1. Ge (Fd-3m) with In on 1.56% of the Ge sites (6.8×10²⁰ cm⁻³), periodic array of neutral dopants, at the undoped r2SCAN lattice, no spin-orbit coupling, conduction band edge taken at L: TASK on r2SCAN geometries (remark: the same calculation in HSE06 missed its lab check; the band edge that is followed isn't the host's outermost in this method) calculated dopant-induced band-gap change ΔEg between host-derived band edges -0.077 eV
2. amorphous InGaZnO4 with 6.9 OH per nm², etch step *Ga + *OH + HCl(g) + H2O(g) → *Ga-Cl + H2O(g) + H2O(g) (HCl turning OH into H2O, with H2O as the proton's relay, with its Cl going to Ga), 1.16 nm² cell: RPBE//r2SCAN+rVV10 (remark: not checked against measurements; no saddle was found; one patch of a glass that a learned potential made; the barrier from the intact adsorbed state is unknown; the surface is metastable, as it has a lower form) largest cumulative energy rise from any state to a later one on the reaction and desorption pathway 0.00 eV